Simulation summary

Formula & Space group & Theory & Field gradient Vzz (Ir) [×10²¹ V/m²] & Field gradient's asymmetry (Ir) & Quadrupole coupling size (Ir) [MHz] & Highest NQR line (Ir) [MHz] \\
\hline
Ca2 Ir1 Rh1 Sn4 & Amm2 & r²SCAN & -9.81 & 0.58 & 193 & 102 \\